First-principles data

At the DFT (r2SCAN) level, Sc2AuZn [P4/mmm, tetragonal] shows a plasma frequency of 3.64 eV, a rms Fermi velocity of 5.05 ×10⁵ m/s, a resistivity times mean free path of 19.9 ×10⁻¹⁶ Ω m², a lowest plasma frequency of 2.84 eV, a highest plasma frequency of 4.84 eV and a resistivity times mean free path along best axis of 12.3 ×10⁻¹⁶ Ω m².
At the r2SCAN+U level, Mg2NiTa2O8 [C2/c, monoclinic] shows a formation energy of -2.88 eV/atom.
According to DFT (r2SCAN), Ti3TaMo8 [Immm, orthorhombic] has a reflectance (450 nm) of 60 %, a reflectance (550 nm) of 58 %, a reflectance (633 nm) of 60 % and a reflectance (650 nm) of 60 %.
At the DFT (r2SCAN) level, LiMgInO3 [Imm2, orthorhombic] shows a volume of 10.2 Å³/atom.
According to r2SCAN+rVV10, Ce2Sm2C2Br2Cl3 [C2/m, monoclinic] has a formation energy of -1.81 eV/atom.
At the r2SCAN+rVV10 shifted to the HSE06 gap level, Cs2Au2TiTe4 [C222] shows a refractive index at long wavelengths of 2.78, an electronic permittivity of 7.71, a refractive index at 589 nm of 3.81, a birefringence at long wavelengths of 0.138, a birefringence at 589 nm of 0.348 and an onset of direct absorption at 1 per μm of 1.92 eV.
At the DFT (r2SCAN) level, Mg3Ni6Si2 [Im-3m, cubic] shows a states at the Fermi level of 0.46 per eV per atom.
According to DFT (r2SCAN), GdY2Rh2PdTl3 [Amm2, orthorhombic] has a field gradient Vzz (Gd) of 4.68 ×10²¹ V/m², a field gradient's asymmetry (Gd) of 0.64, a quadrupole coupling size (Gd) of 144 MHz, a highest NQR line (Gd) of 76.5 MHz, a field gradient Vzz (Y) of 3.29 ×10²¹ V/m² and a field gradient's asymmetry (Y) of 0.14.
According to DFT (r2SCAN), LaAgZnAs2 [P3m1] has an electrons per atom (filled shells, La 5d) of 2.0, an electrons per atom (filled shells, La 4f) of 0.2, a band centre from the valence band top (filled shells, La 4f) of -1.70 eV, an electrons per atom (filled shells, Ag 4d) of 9.8, a band centre from the valence band top (filled shells, Ag 4d) of -4.81 eV and an electrons per atom (filled shells, Zn 3d) of 10.
At the DFT (r2SCAN) level, YPdZn2 [Cmcm, orthorhombic] shows an electrons per atom (filled shells, Y 4d) of 2.4, a band centre from the Fermi level (filled shells, Y 4d) of -2.37 eV, an electrons per atom (filled shells, Pd 4d) of 9.4, a band centre from the Fermi level (filled shells, Pd 4d) of -3.47 eV, an electrons per atom (filled shells, Zn 3d) of 10 and a band centre from the Fermi level (filled shells, Zn 3d) of -7.35 eV.
According to r2SCAN+rVV10, BiBr2Cl [C2/m, monoclinic] has a hole mass (at 19° from c) of 0.91 m_e, a hole mass (at 19° from the normal to the bc plane) of 1.6 m_e and a hole mass (along b) of 2.8 m_e.
According to DFT (r2SCAN), the 121Sb Mössbauer spectrum of Y2Pt4CuSb3 [P-4m2] has a mean isomer shift against InSb of 2.65 mm/s.
At the DFT (r2SCAN) level, Fe3CuSb12 [R-3, rhombohedral] shows a mean Bader basin volume (Fe) of 13.5 Å³, a mean Bader basin volume (Cu) of 15.1 Å³ and a mean Bader basin volume (Sb) of 27.3 Å³.
At the r2SCAN+rVV10 level, La4BiTeS2 [Imma] shows a wavelength (dip in reflectance) of 660 nm and a reflectance (dip in reflectance) of 23 %.
At the DFT (r2SCAN) level, Pt3Ge4 [C2/m] shows a formation energy of -0.35 eV/atom.
According to r2SCAN+rVV10, C8H10MnN12 [P-1, triclinic] has a gap slope with pressure of 22.8 meV/GPa, a calculated gap slope with log volume of -0.32 eV, a calculated least direct gap slope with log volume of 0.58 eV, a log moment slope with log volume of -0.01 and a hydrostatic bulk modulus of 14.3 GPa.
According to r2SCAN+rVV10, La6SnSe3S2 [C2/m, monoclinic] has a states at Fermi level with spin-orbit coupling of 0.44 per eV per atom.
At the DFT (r2SCAN) level, Tl2Pd3PtS6 [P-3m1, trigonal] shows a mean Bader basin volume (Tl) of 28.9 Å³, a mean Bader basin volume (Pd) of 16.7 Å³, a mean Bader basin volume (Pt) of 16.2 Å³ and a mean Bader basin volume (S) of 23.4 Å³.
According to r2SCAN+rVV10, Rb3Ce2ScS6 [C2/m] has an electron density of states mass of 0.99 m_e, an effective density of conduction states at 300 K of 2.5e+19 per cm³, a distance to the next conduction band of its spin of 0.19 eV, a distance to the conduction bottom of the other spin of 0.10 eV, a hole density of states mass of 14 m_e and an effective density of valence states at 300 K of 1.3e+21 per cm³.
At the r2SCAN+rVV10 level, CdSb2 [I4122, tetragonal] shows a mean Bader basin volume (Cd) of 25.1 Å³ and a mean Bader basin volume (Sb) of 34.6 Å³.
According to r2SCAN+rVV10, Nb2S2IBr [Imm2] has a quadrupole coupling size (Br) of 95.6 MHz and a highest NQR line (Br) of 47.8 MHz.
According to r2SCAN+rVV10, C18H26N4O12Zn [P-1, triclinic] has an electrons per atom (filled shells, C 2p) of 2.6, a band centre from the valence band top (filled shells, C 2p) of -5.37 eV, an electrons per atom (filled shells, O 2p) of 4.8 and a band centre from the valence band top (filled shells, O 2p) of -3.25 eV.
At the hybrid DFT (HSE06) level, NaY2AgS4 [Imma] shows a calculated band gap of 2.74 eV.
At the r2SCAN+rVV10 level, AgAl5Te8 [P-42m, tetragonal] shows a formation energy of -0.48 eV/atom.